With r2SCAN+rVV10, we obtain for WCl5 on anatase TiO2(101) fluorinated to 5.2 nm⁻² terminal F plus 5.2 nm⁻² bridging F (coverage 0.86 per nm², intact) (remark: not checked against measurements; the gap nearly closes, so it's sensitive to the cell and method) an adsorption energy, negative when adsorption is favourable of -0.99 eV. With HSE06 on r2SCAN geometries, we obtain for an O atom (bonded to 2 In and 1 Ga; 3.44 Å from the defect) at interstitial H (charge +1; as a hydroxyl; nearest metals Zn at 2.4 Å, Zn at 2.5 Å, Zn at 2.7 Å, Zn at 2.8 Å and Ga at 3.1 Å) in a-InGaZnO (In:Ga:Zn = 3:1:2) (remark: such values missed their lab check; a learned potential made the glass) a ¹⁷O quadrupolar coupling constant C_Q of 3.64 MHz. With r2SCAN+rVV10, we obtain for one In atom on free-standing pristine graphene, at 6% biaxial tension (remark: this method missed its lab check) an E_bind at the most favourable binding site, free-atom reference, positive when bound of 1.46 eV, a transition-state energy relative to the isolated atom, for passage through the sheet of 7.46 eV, a formation energy at the most stable site, referenced to bulk In of 1.18 eV and a transition-state energy for passing through the sheet, relative to bulk In of 10.11 eV. Calculations on the SiHCl2–H bond-breaking step SiH2Cl2* → SiHCl2* + H* on Si-terminated CoSi2(111) with 0.7 iPr-dad nm⁻² preadsorbed (1.49 nm² cell, iPr-dad: 1,4-diisopropyl-1,4-diazabutadiene) with r2SCAN+rVV10//rev-vdW-DF2 (remark: the same calculation in rev-vdW-DF2 missed its lab check on clean surfaces' barriers; the saddle is mainly another motion than the bond's breaking) yield an activation energy from the adsorbed reactant of 0.24 eV, an E_a of the reverse step, with the products adsorbed apart as the reference of 1.71 eV and an apparent activation energy relative to the gas-phase reactant of -0.20 eV. With r2SCAN, we obtain for Co substituting for Al at the coincidence interface of Al-terminated θ-CuAl2(001) with Ti(0001) (one solute atom per 1.08 nm², matched at 3:15 surface cells, rotated by 15°, Ti strained by 0.1% and -3.6%) (remark: this method missed its lab check; an idealized interface, with no sites tried inside the Ti; the partner has distorted; may depend strongly on the coverage; the host has moments that may be an artifact; the interface was relaxed in a higher electronic state; the conductor would break within itself first; the fracture surfaces are metastable) a solute-induced change in the work of separation per solute atom in the Rice-Wang model, solute on the Ti side after fracture (negative = embrittling) of 1.01 eV and a solute-induced change in work of separation, with the solute on the Ti side after fracture of 0.15 J m⁻². Calculations on a single adatom of Ta on a one-layer-thick MoTe2 sheet (unreacted with the surface) with rev-vdW-DF2 (remark: the same calculation in r2SCAN+rVV10 missed its lab check; rests on an intact structure that is metastable against reacting with the surface) yield an energy released on adsorbing a free atom from vacuum (positive if exothermic) of 2.23 eV. Calculations on Hg on Ge's site in diamond-cubic Ge (Fd-3m) (at the measured lattice, charge -1, spin 1/2, about Cs symmetry, nucleus: Ge with 3 Ge at 2.42 to 2.43 Å and 1 Hg at 2.50 Å, 4.13 Å from the atom with the most spin) with r2SCAN on HSE06 geometries (remark: probably depends on the cell's size; sensitive to the k-mesh; rough, as it's sensitive to the k-mesh; the isotropic part lacks core polarization) yield a ⁷³Ge isotropic HF parameter a of 3.95 MHz and a b(⁷³Ge) (hyperfine tensor with A∥ = a + 2b) of -0.31 MHz. Calculations on an O atom (neighbours Ga at 1.93 Å (which has 5 O), Ga at 1.99 Å (5 O), Ga at 2.03 Å (4 O), In at 2.28 Å (5 O); 2.35 Å from the defect) at an O vacancy (charge 0; the missing O was bonded to 1 In and 2 Ga; nearest metals Ga at 1.6 Å, Ga at 1.8 Å, In at 2.5 Å, Ga at 3.0 Å and Zn at 3.2 Å) in a-InGaZnO (In:Ga:Zn = 1:3:2) (1 eV broadening, energy scale calibrated to ZnO's measured peak) with LAK with a full core hole on r2SCAN geometries (remark: not checked against measurements; a learned potential made the glass) yield a σ_peak (O K-edge absorption, 1st of 2 peaks) of 1.10 Mb and a cross section at the 2nd of 2 maxima in the O K-edge NEXAFS of 0.69 Mb.